DFT results

Sr2IrPt (R3m) was studied in vdW-DF3-opt1, where its near-Fermi-level density of states (DOS, window half-width ≈ 0.2 eV) equals 0.820 states/eV per atom and its mean Fermi speed equals 2.904 10⁵ m/s.

Within DFT (PBEsol), Co8Mn3FeGa4 (Pm-3m) is found to have an E_f of -0.2 eV per atom.